First-principles data

BaZrAs2 (R-3m); r²SCAN+rVV10; interband imaginary permittivity ε″ at 0.5 eV: 3.1; interband imaginary permittivity ε″ at 0.75 eV: 7.0; interband imaginary permittivity ε″ at 1 eV: 17; interband imaginary permittivity ε″ at 1.25 eV: 19; interband imaginary permittivity ε″ at 1.5 eV: 16; interband imaginary permittivity ε″ at 2 eV: 12
AlGaRh (I4mm); DFT-r2SCAN; interband imaginary permittivity ε″ at 0.5 eV: 0.00; interband imaginary permittivity ε″ at 0.75 eV: 0.03; interband imaginary permittivity ε″ at 1 eV: 0.63; interband imaginary permittivity ε″ at 1.25 eV: 6.0; interband imaginary permittivity ε″ at 1.5 eV: 12; interband imaginary permittivity ε″ at 2 eV: 12
YRh2Ge2 (I4/mmm); DFT-r2SCAN; interband imaginary permittivity ε″ at 0.5 eV: 48; interband imaginary permittivity ε″ at 0.75 eV: 37; interband imaginary permittivity ε″ at 1 eV: 31; interband imaginary permittivity ε″ at 1.25 eV: 23; interband imaginary permittivity ε″ at 1.5 eV: 19; interband imaginary permittivity ε″ at 2 eV: 16
Cu3Hf2In2Ni (P3m1); DFT-r2SCAN; interband imaginary permittivity ε″ at 0.5 eV: 46; interband imaginary permittivity ε″ at 0.75 eV: 34; interband imaginary permittivity ε″ at 1 eV: 26; interband imaginary permittivity ε″ at 1.25 eV: 21; interband imaginary permittivity ε″ at 1.5 eV: 17; interband imaginary permittivity ε″ at 2 eV: 21
Cu3La4O4Se4 (I-42m); DFT-r2SCAN; interband imaginary permittivity ε″ at 0.5 eV: 1.7; interband imaginary permittivity ε″ at 0.75 eV: 0.12; interband imaginary permittivity ε″ at 1 eV: 0.41; interband imaginary permittivity ε″ at 1.25 eV: 0.54; interband imaginary permittivity ε″ at 1.5 eV: 0.63; interband imaginary permittivity ε″ at 2 eV: 1.7
InMg2Ru (Imm2); DFT-r2SCAN; interband imaginary permittivity ε″ at 0.5 eV: 2.2; interband imaginary permittivity ε″ at 0.75 eV: 2.8; interband imaginary permittivity ε″ at 1 eV: 8.4; interband imaginary permittivity ε″ at 1.25 eV: 17; interband imaginary permittivity ε″ at 1.5 eV: 21; interband imaginary permittivity ε″ at 2 eV: 17
Bi2Cu2LaO4Se2 (I4/mmm); r²SCAN+rVV10; interband imaginary permittivity ε″ at 0.5 eV: 21; interband imaginary permittivity ε″ at 0.75 eV: 1.0; interband imaginary permittivity ε″ at 1 eV: 0.32; interband imaginary permittivity ε″ at 1.25 eV: 0.45; interband imaginary permittivity ε″ at 1.5 eV: 0.59; interband imaginary permittivity ε″ at 2 eV: 2.3
La4Cu2In5 (P2/m); DFT-r2SCAN; interband imaginary permittivity ε″ at 3 eV: 11; interband imaginary permittivity ε″ at 5 eV: 6.4
NbPd9Cu2 (P4/mmm); DFT-r2SCAN; interband imaginary permittivity ε″ at 0.5 eV: 94; interband imaginary permittivity ε″ at 0.75 eV: 73; interband imaginary permittivity ε″ at 1 eV: 62; interband imaginary permittivity ε″ at 1.25 eV: 41; interband imaginary permittivity ε″ at 1.5 eV: 37; interband imaginary permittivity ε″ at 2 eV: 27
Au6Ba2GaIn (C2/m); DFT-r2SCAN; interband imaginary permittivity ε″ at 0.5 eV: 77; interband imaginary permittivity ε″ at 0.75 eV: 47; interband imaginary permittivity ε″ at 1 eV: 47; interband imaginary permittivity ε″ at 1.25 eV: 26; interband imaginary permittivity ε″ at 1.5 eV: 20; interband imaginary permittivity ε″ at 2 eV: 15
GaMg5Sn (P4/mmm); DFT-r2SCAN; interband imaginary permittivity ε″ at 0.5 eV: 17; interband imaginary permittivity ε″ at 0.75 eV: 17; interband imaginary permittivity ε″ at 1 eV: 29; interband imaginary permittivity ε″ at 1.25 eV: 26; interband imaginary permittivity ε″ at 1.5 eV: 32; interband imaginary permittivity ε″ at 2 eV: 49
GaMg4Pd3 (P4/mmm); DFT-r2SCAN; interband imaginary permittivity ε″ at 0.5 eV: 119; interband imaginary permittivity ε″ at 0.75 eV: 59; interband imaginary permittivity ε″ at 1 eV: 30; interband imaginary permittivity ε″ at 1.25 eV: 18; interband imaginary permittivity ε″ at 1.5 eV: 15; interband imaginary permittivity ε″ at 2 eV: 12
ScAuSb2 (Cm); DFT-r2SCAN; interband imaginary permittivity ε″ at 3 eV: 14; interband imaginary permittivity ε″ at 5 eV: 7.2
Zr2TaMn (P4mm); DFT-r2SCAN; interband imaginary permittivity ε″ at 0.5 eV: 87; interband imaginary permittivity ε″ at 0.75 eV: 54; interband imaginary permittivity ε″ at 1 eV: 40; interband imaginary permittivity ε″ at 1.25 eV: 36; interband imaginary permittivity ε″ at 1.5 eV: 34; interband imaginary permittivity ε″ at 2 eV: 27
NSnY2 (P6_3/mmc); DFT-r2SCAN; interband imaginary permittivity ε″ at 0.5 eV: 36; interband imaginary permittivity ε″ at 0.75 eV: 31; interband imaginary permittivity ε″ at 1 eV: 27; interband imaginary permittivity ε″ at 1.25 eV: 22; interband imaginary permittivity ε″ at 1.5 eV: 18; interband imaginary permittivity ε″ at 2 eV: 12
pilsenite (Bi4Te3) (R-3m); r²SCAN+rVV10; interband imaginary permittivity ε″ at 3 eV: 13; interband imaginary permittivity ε″ at 5 eV: 2.6
Au2La2Y (P4/mbm); DFT-r2SCAN; interband imaginary permittivity ε″ at 3 eV: 4.4; interband imaginary permittivity ε″ at 5 eV: 6.0
MnNi4 (Immm); DFT-r2SCAN; interband imaginary permittivity ε″ at 3 eV: 13; interband imaginary permittivity ε″ at 5 eV: 6.4
Co4CuLa (P-6m2); DFT-r2SCAN; interband imaginary permittivity ε″ at 3 eV: 12; interband imaginary permittivity ε″ at 5 eV: 7.8
Ba2CaPtSr (P4/mmm); DFT-r2SCAN; interband imaginary permittivity ε″ at 0.5 eV: 27; interband imaginary permittivity ε″ at 0.75 eV: 29; interband imaginary permittivity ε″ at 1 eV: 28; interband imaginary permittivity ε″ at 1.25 eV: 19; interband imaginary permittivity ε″ at 1.5 eV: 14; interband imaginary permittivity ε″ at 2 eV: 8.3
Ca2CuSi3 (Fmmm); DFT-r2SCAN; interband imaginary permittivity ε″ at 3 eV: 12; interband imaginary permittivity ε″ at 5 eV: 7.3
NbRuP (Pnma); DFT-r2SCAN; interband imaginary permittivity ε″ at 3 eV: 22; interband imaginary permittivity ε″ at 5 eV: 11
LaMnPdSi2 (I-4m2); DFT-r2SCAN; interband imaginary permittivity ε″ at 3 eV: 12; interband imaginary permittivity ε″ at 5 eV: 8.6
CaGaGe2Pd (I-4m2); DFT-r2SCAN; interband imaginary permittivity ε″ at 0.5 eV: 19; interband imaginary permittivity ε″ at 0.75 eV: 23; interband imaginary permittivity ε″ at 1 eV: 31; interband imaginary permittivity ε″ at 1.25 eV: 22; interband imaginary permittivity ε″ at 1.5 eV: 23; interband imaginary permittivity ε″ at 2 eV: 18
BaCa2Pd2 (C2/m); DFT-r2SCAN; interband imaginary permittivity ε″ at 3 eV: 6.1; interband imaginary permittivity ε″ at 5 eV: 3.1
Ag4Ga3 (R-3); DFT-r2SCAN; interband imaginary permittivity ε″ at 3 eV: 9.2; interband imaginary permittivity ε″ at 5 eV: 3.3
CaGa2In4 (Cmmm); DFT-r2SCAN; interband imaginary permittivity ε″ at 3 eV: 11; interband imaginary permittivity ε″ at 5 eV: 2.2
CuPd2S4 (Fd-3m); DFT-r2SCAN; interband imaginary permittivity ε″ at 3 eV: 11; interband imaginary permittivity ε″ at 5 eV: 4.9
Au3Pd2 (Cmcm); DFT-r2SCAN; interband imaginary permittivity ε″ at 3 eV: 11; interband imaginary permittivity ε″ at 5 eV: 5.3
Al6CaCu (P4/mmm); DFT-r2SCAN; interband imaginary permittivity ε″ at 3 eV: 25; interband imaginary permittivity ε″ at 5 eV: 4.0
FePt2 (Cmcm); DFT-r2SCAN; interband imaginary permittivity ε″ at 0.5 eV: 52; interband imaginary permittivity ε″ at 0.75 eV: 48; interband imaginary permittivity ε″ at 1 eV: 47; interband imaginary permittivity ε″ at 1.25 eV: 40; interband imaginary permittivity ε″ at 1.5 eV: 38; interband imaginary permittivity ε″ at 2 eV: 30
Ca3In7Ni2 (Cmmm); DFT-r2SCAN; interband imaginary permittivity ε″ at 3 eV: 8.8; interband imaginary permittivity ε″ at 5 eV: 5.7